Computed values

crystal & space group & theory & remark & net magnetization [μB/atom] \\
\hline
CaYMg & P4/nmm & r²SCAN & - & 0.00 \\
CaNiGe$_2$ & Cmcm & r²SCAN & - & 0.00 \\
Ba$_2$O & P4/nmm & rev-vdW-DF2 & - & 0.00 \\
CsSb$_2$S$_4$ & P-1 & r²SCAN & - & 0.00 \\
MgCd$_7$O$_8$ & P3m1 & r²SCANh & - & 0.00 \\
ZnAlSbTe & Pca21 & PBEsol & - & 0.00 \\
ScIr$_2$Si$_2$ & I4/mmm & r²SCAN & - & 0.00 \\
Cd$_2$GeS$_4$ & I-4 & r²SCAN+rVV10 & - & 0.00 \\
Gd2ZrO5 & C2/c & r²SCAN & - & 0.00 \\
BaCaCl$_4$ & I4$_1$/a & r²SCAN+rVV10 & - & 0.00 \\
LiHfGe$_2$ & P4/nmm & r²SCAN & - & 0.00 \\
Zr$_4$PdGa & I422 & r²SCAN & - & 0.00 \\
Gd$_3$ScO$_6$ & Cmc2$_1$ & r²SCAN & the magnetic order is undecided & 0.00 \\
Ba3Ga3As & Imm2 & r²SCAN & - & 0.00 \\
Zr$_4$Al$_2$S & C2/m & r²SCAN+rVV10 & - & 0.00 \\
low-temperature Mn$_4$Al$_{11}$ & - & r²SCAN & - & 0.14 \\
CdGa$_4$Bi$_4$S & R3m & r²SCAN+rVV10 & - & 0.00 \\
Li2LaNb2O7 & I4/mmm & r²SCAN & - & 0.00 \\
BaAuO$_2$ & C2/m & r²SCANh & - & 0.00 \\
YTaGe & P4/nmm & PBEsol & - & 0.17 \\
YHf$_2$Ru$_3$ & P4/mmm & r²SCAN & - & 0.00 \\
Bi$_2$InO$_4$F & C2/m & HSE06 & - & 0.00 \\
BaO$_3$ & P-42$_1$m & r²SCAN & - & 0.00 \\
Ga2Ge2O7 & C2/c & r²SCAN & - & 0.00 \\
CaPtGa & Pnma & r²SCAN & - & 0.00 \\
Ba$_2$InSbO$_6$ & Fm-3m & HSE06 & - & 0.00 \\
wurtzite MgTe & - & HSE06 & - & 0.00 \\
AgAlO2 & Pna21 & HSE06 & - & 0.00 \\
Y$_2$InGe$_2$ & P4/mbm & optB86b-vdW & - & 0.00 \\
HfH$_2$Te & R-3m & r²SCAN+rVV10 & - & 0.00 \\
MnPd$_2$As & Fm-3m & r²SCAN & - & 1.09 \\
Cs$_2$Na$_2$B$_{10}$O$_{17}$ & C2/c & r²SCAN & - & 0.00 \\